tetragonal Hf-Zr-In compound Hf2Zr3In [P4/mmm, #123] / PET-OMat-S (machine-learned potential) / bulk modulus B: 84 GPa
tetragonal Au1 Br2 Cl4 Fr2 Sc1 [I4/mmm, #139] / r²SCAN+SOC / ΔHf: -1.86 eV per atom